Computed values

Task: estimate the PBEsol (partly with r2SCAN force constants) + T-matrix and Boltzmann transport result for substitutional vanadium on the Si site in beta-silicon nitride (charge state +1, free-carrier scattering neglected, defect concentration 1 × 10²⁰ cm⁻³) (remark: the same calculation in r2SCAN missed its lab check on dopants that give free carriers; the defect's scattering is probably a little low; this method makes the pure crystal's conductivity far too high).
Answer: lattice thermal conductivity at 300 K (perpendicular to c) 74.8 W/(m K) and lattice thermal conductivity at 300 K (along c) 148 W/(m K)

Q: What does HSE06 (partly with r2SCAN force constants) + T-matrix and Boltzmann transport give for Ptᵢ in 4H-silicon carbide (4H, charge q = 0, n_def = 1 × 10²⁰ cm⁻³, isotropic average) (remark: the same calculation in r2SCAN missed its lab check; from a small supercell, whose images affect the defect strongly)?
A: The lattice thermal conductivity at 300 K (free paths limited by boundaries to 20 nm) is 22.3 W/(m K), the lattice thermal conductivity at 300 K (free paths limited by boundaries to 100 nm) is 40.9 W/(m K) and the lattice thermal conductivity at 300 K (free paths limited by boundaries to 1000 nm) is 56.7 W/(m K).

Q: What does r2SCAN + T-matrix and Boltzmann transport give for interstitial Mg in wurtzite ZnO (P63mc) (charge +2, no free-carrier scattering, 1e20 defects/cm³) (remark: this method missed its lab check on dopants that give free carriers; the defect's scattering is probably a little low; rough, as an atom is too loosely held to be harmonic)?
A: The lattice thermal conductivity at 300 K (perpendicular to c) is 27.1 W/(m K) and the lattice thermal conductivity at 300 K (along c) is 25.1 W/(m K).

Task: estimate the r2SCAN + T-matrix and Boltzmann transport result for Ti_Ga in cubic gallium arsenide (q = -1, S = 2/2, without phonon–carrier scattering, n_def = 1×10²⁰ cm⁻³) (remark: this method missed its lab check on dopants that give free carriers; the defect's scattering is probably a little low; leaves out scattering by the defect's spin or reorientation).
Answer: lattice thermal conductivity at 300 K (free paths limited by boundaries to 20 nm) 6.20 W/(m K), lattice thermal conductivity at 300 K (free paths limited by boundaries to 100 nm) 12.5 W/(m K) and lattice thermal conductivity at 300 K (free paths limited by boundaries to 1000 nm) 21.3 W/(m K)

Task: estimate the PBEsol (partly with r2SCAN force constants) + T-matrix and Boltzmann transport result for Pt_Al in wurtzite aluminum nitride (P6₃mc, no. 186) (1 × 10^20 defects per cm^3, each with charge +1 and 2 unpaired electrons, no scattering by free carriers, mean over crystal directions) (remark: the same calculation in r2SCAN missed its lab check on dopants that give free carriers; leaves out scattering by the defect's spin or reorientation).
Answer: lattice thermal conductivity at 300 K (with only the defect's mass change) 111 W/(m K)

Q: What does PBEsol (partly with r2SCAN force constants) + T-matrix and Boltzmann transport give for interstitial C in zinc-blende GeSi (F-43m) (ordered model, charge +1, 1 unpaired electron, no free-carrier scattering) (remark: the same calculation in r2SCAN missed its lab check on dopants that give free carriers; leaves out scattering by the defect's spin or reorientation; from a small supercell, whose images affect the defect strongly; the real, disordered material conducts heat much less well)?
A: The lattice thermal conductivity at 300 K (1e17 defects/cm³) is 108 W/(m K), the lattice thermal conductivity at 300 K (1e18 defects/cm³) is 100 W/(m K), the lattice thermal conductivity at 300 K (1e19 defects/cm³) is 75.6 W/(m K), the lattice thermal conductivity at 300 K (1e20 defects/cm³) is 38.1 W/(m K) and the lattice thermal conductivity at 300 K (1e21 defects/cm³) is 14.0 W/(m K).

Q: What does r2SCAN + T-matrix and Boltzmann transport give for Si on O's site in bixbyite In2O3 (Ia-3) (charge +4, Si relaxed off the site, like an interstitial beside a vacancy, no free-carrier scattering) (remark: this method missed its lab check on dopants that give free carriers; the defect's scattering is probably a little low)?
A: The lattice thermal conductivity at 300 K (1e17 defects/cm³) is 13.4 W/(m K), the lattice thermal conductivity at 300 K (1e18 defects/cm³) is 13.1 W/(m K), the lattice thermal conductivity at 300 K (1e19 defects/cm³) is 11.1 W/(m K) and the lattice thermal conductivity at 300 K (1e20 defects/cm³) is 6.38 W/(m K).

Task: estimate the r2SCAN + T-matrix and Boltzmann transport result for Y on In's site in wurtzite InN (P63mc) (neutral, 1e20 defects/cm³, averaged over directions) (remark: this method missed its lab check).
Answer: lattice thermal conductivity at 300 K (free paths limited by boundaries to 20 nm) 11.7 W/(m K), lattice thermal conductivity at 300 K (free paths limited by boundaries to 100 nm) 29.5 W/(m K) and lattice thermal conductivity at 300 K (free paths limited by boundaries to 1000 nm) 59.4 W/(m K)